DFT results

Within HSE06 on r²SCAN geometries, a Zn atom (bonded to 5 O; 2.17 Å from the defect) at an O vacancy (charge +2; the missing O was bonded to 3 In and 1 Zn; nearest metals In at 1.8 Å, Zn at 2.2 Å, In at 2.4 Å, In at 2.6 Å and Zn at 3.3 Å) in amorphous InGaZnO4 (cooled at 270 K/ps) (remark: such values missed their lab check; a learned potential made the glass; includes a lasting rearrangement of the glass) is found to have a ⁶⁷Zn quadrupole coupling constant (C_Q) of 19.0 MHz.
Within r²SCAN with semicore states, a Zn atom (bonded to 4 O at 1.94 to 2.09 Å) in a-In–Ga–Zn–O with cation ratio In:Ga:Zn = 1:3:6 (defect-free, quenched sample 4) (remark: such values missed their lab check; a learned potential made the glass) is found to have a ⁶⁷Zn quadrupole coupling constant (C_Q) of 17.0 MHz.
A Zn atom (bonded to 5 O at 1.94 to 2.25 Å) in a-In–Ga–Zn–O with cation ratio In:Ga:Zn = 5:1:6 (defect-free, quenched sample 1) was studied in r²SCAN with semicore states (remark: such values missed their lab check; a learned potential made the glass), where its ⁶⁷Zn quadrupole coupling constant (C_Q) equals 13.3 MHz.
Within LAK on r²SCAN geometries, a Zn atom (bonded to 3 O; 3.83 Å from the defect) at an O vacancy (charge 0; the missing O was bonded to 4 Zn; nearest metals Zn at 1.6 Å, Zn at 1.7 Å, Zn at 1.7 Å, Zn at 1.9 Å and Zn at 3.7 Å) in amorphous gallium zinc oxide with an atomic Ga:Zn ratio of 1:5 (remark: such values missed their lab check; a learned potential made the glass) is found to have a ⁶⁷Zn quadrupole coupling constant (C_Q) of 59.4 MHz.
Within r²SCAN, a Zn atom (bonded to 4 O at 1.93 to 2.05 Å) (the lower in coupling of 2 such) in a-In–Ga–Zn–O with cation ratio In:Ga:Zn = 1:1:2 (defect-free, quenched sample 5) (remark: such values missed their lab check; a learned potential made the glass) is found to have a ⁶⁷Zn quadrupole coupling constant (C_Q) of -14.5 MHz and a quadrupole asymmetry parameter η of 0.82.
A Zn atom (bonded to 4 O; 3.28 Å from the defect) at interstitial H (charge +1; as a hydroxyl; nearest metals Zn at 2.4 Å, Ga at 2.5 Å, Zn at 2.7 Å, Zn at 2.7 Å and Zn at 2.7 Å) in a-In–Ga–Zn–O with cation ratio In:Ga:Zn = 1:1:4 was studied in HSE06 on r²SCAN geometries (remark: such values missed their lab check; a learned potential made the glass; includes a lasting rearrangement of the glass), where its ⁶⁷Zn quadrupole coupling constant (C_Q) equals -19.2 MHz.
Within r²SCAN, a Zn atom (bonded to 5 O; 3.69 Å from the defect) at an O vacancy (charge 0; the missing O was bonded to 2 In and 2 Zn; nearest metals In at 1.4 Å, Zn at 2.1 Å, In at 2.7 Å, Zn at 3.2 Å and Zn at 3.3 Å) in amorphous indium zinc oxide with an atomic In:Zn ratio of 1:3 (remark: such values missed their lab check; a learned potential made the glass; includes a lasting rearrangement of the glass) is found to have a ⁶⁷Zn quadrupole coupling constant (C_Q) of -18.3 MHz and a quadrupole asymmetry parameter η of 0.43.
Within LAK on r²SCAN geometries, a Zn atom (bonded to 4 O at 1.93 to 2.11 Å) in a-In–Ga–Zn–O with cation ratio In:Ga:Zn = 5:1:3 (defect-free, quenched sample 2) (remark: such values missed their lab check; a learned potential made the glass) is found to have a ⁶⁷Zn quadrupole coupling constant (C_Q) of 30.1 MHz.
Within r²SCAN, a Zn atom (bonded to 4 O; 2.28 Å from the defect) at an O vacancy (charge 0; the missing O was bonded to 2 In and 2 Zn; nearest metals Zn at 1.7 Å, In at 2.0 Å, Zn at 2.3 Å, In at 2.5 Å and In at 3.2 Å) in a-In–Ga–Zn–O with cation ratio In:Ga:Zn = 3:1:2 (remark: such values missed their lab check; a learned potential made the glass; it may ionize in a larger cell) is found to have a ⁶⁷Zn quadrupole coupling constant (C_Q) of 27.1 MHz and a quadrupole asymmetry parameter η of 0.54.
A Zn atom (bonded to 4 O; 2.74 Å from the defect) at interstitial H (charge +1; as a hydroxyl; nearest metals In at 2.6 Å, In at 2.7 Å, Zn at 2.7 Å, Zn at 2.8 Å and Zn at 3.0 Å) in amorphous In-Ga-Zn oxide (In:Ga:Zn = 2:1:2) was studied in HSE06 on r²SCAN geometries (remark: such values missed their lab check; a learned potential made the glass), where its ⁶⁷Zn quadrupole coupling constant (C_Q) equals 38.9 MHz.